First-principles data

VMo2S4 in C2/m by DFT (r2SCAN) → formation energy -0.97 eV/atom
Y4N2STe2 in C2/m by SG4 (remark: doubtful: it includes the strain energy of another functional's geometry) → formation energy -1.68 eV/atom